First-principles data

1. Mo(110) with a terrace I coverage of 3.6 nm⁻², etch step *MoI3 + *I → MoI4(g) (the Mo is an adatom, and takes I from the terrace), surface area of 1.12 nm² per cell: RPBE//r2SCAN+rVV10 (remark: not checked against measurements; the open-shell product is less sure) overall reaction energy to the desorbed products 3.79 eV, desorption energy (E_des) of the gas-phase product 3.87 eV
2. non-crystalline SiO2 with 4.1 surface OH groups per square nanometer, reaction O-H* + MoCl5 → O-MoCl4* + HCl at a full inhibitor layer of (3-aminopropyl)triethoxysilane (bound by APTES + H* → SiC7H18NO2* + C2H6O; 1.4 per nm²), less one molecule per cell,, A = 1.45 nm² per cell: r2SCAN+rVV10 (remark: not checked against measurements; one patch of a glass that a learned potential made; the slab has a lower form) energy of the adsorbed products relative to the separated reactants -0.61 eV
3. conversion of adsorbed RuOF4 and adsorbed aluminum into adsorbed RuOF3 and adsorbed AlF on Ru(0001): RPBE//rev-vdW-DF2 (remark: this method puts whole depositions too far uphill) energy of reaction with all species adsorbed separately -2.48 eV